We ran r2SCAN+rVV10 on F2 adsorbed on hydroxylated bixbyite In2O3(111) with 3.4 × 10¹⁴ bridging OH per cm² (intact molecule, surface coverage 0.56 nm^-2) (remark: partly dissociated, with a bond stretched by over 18%; at best metastable, as a reacted form is lower in r2SCAN+rVV10) and found that its shortest F-In bond length between adsorbate and surface is 2.39 Å, its smallest H-acceptor separation among surface-donated O-H···F hydrogen bonds is 1.90 Å and its largest Δd(F-F) on adsorption is 0.319 Å.